hexagonal Na2Ag2GeSn (P-6m2) by SevenNet-l3i5 (machine-learned potential) → G_H 14.27 GPa, Young's modulus (Voigt–Reuss–Hill average) 38.58 GPa, elastic modulus C11 73.41 GPa, elastic modulus C12 38.94 GPa, elastic modulus C13 29.02 GPa, elastic modulus C33 55.83 GPa
monoclinic Bi2Ba2O5 (P2_1/c), under uniaxial strain of +1.5% in the [010] direction by MN15-L → theoretical smallest direct gap 2.354 eV
trigonal TaZr3Si2 (P-3m1) by DFT-PBEsol → D(E) averaged from about 0.2 eV below to about 0.2 eV above E_F 0.640 states/eV per atom
monoclinic Y2C3N6 (C2/m) by DFT (r2SCAN) → conduction-band effective mass 0.80 m_0
Tl5Br4I (C2/m), +3% biaxial strain in the (001) plane by DFT-PBEsol → conduction-band effective mass 0.31 m_0
trigonal AgAuCl6 (P312), biaxial ε_∥ = +2.25%, (0001) plane by DFT (r2SCAN) → energy relative to the unstrained structure 2.886 meV atom⁻¹, ⟨σ_∥⟩ (tension positive) 0.980 GPa
tetragonal Bi3Mg4Rb (P4/mmm) by DFT (r2SCAN) → length of lattice vector a 4.785 Å, c-axis length 11.42 Å, crystallographic density D_x 5.140 g/cc, average distance from each atom to its closest neighbor 3.055 Å
orthorhombic Pt2CoMo (Pmm2), ↑↓↑↓ spin order by hybrid DFT (HSE06) (remark: doubtful) → energy referenced to the solution from a parallel initial spin alignment 7.592 meV per Co atom